r²SCAN predicts that MnPtBe4 (space group F-43m) has a largest atomic moment of 3.72 μB, a magnetisation of 0.00 T, a size of the spin polarisation at Fermi level of 0.0 % and a lead of parallel spins over the best other order of -171 meV per magnetic atom.